DFT results

When ordered W0.25Mo0.75Te2 (space group Pmm2) (-1.6% (010) biaxial strain) is calculated with HSE06@PBE, the calculated band gap Eg is 1.1 eV.
When I-AuBr (space group I4_1/amd) (+1% (110) biaxial strain) is calculated with PBE+D3(BJ), the calculated band gap Eg is 1.8 eV.
We ran TPSS on ScBP2 (space group Amm2) and found that its calculated band gap Eg is 0.0 eV.
When B2 CsBr (pressure: 2 GPa) is calculated with PBEsol+D3, the calculated band gap Eg is 4.8 eV. In the lab, CsBr (CsCl type, Pm-3m) at ambient pressure shows a band gap of 7.3 eV (mostly low-temperature values).
When ScGe2SbTe5 (space group P3m1) (+3% biaxial strain in the (0001) plane) is calculated with HSE03, the calculated band gap Eg is 0.5 eV.
We ran GGA-PBE on CdMn3Te4 (space group P-3m1) (spins ferromagnetic) and found that its calculated band gap Eg is 0.0 eV.
When NaBiO2 (space group P4mm) is calculated with GW (G₀W₀@PBE), the calculated band gap Eg is 2.0 eV.
When ordered GaP0.75As0.25 (space group R-3m) (fixed In4P3As cell) is calculated with GGA-PBEsol, the calculated band gap Eg is 0.0 eV. In the lab, GaP0.75As0.25 (alloy, F-43m) shows a band gap of 2.12 eV (300 K, indirect, single-crystal epitaxial film, optical measurement).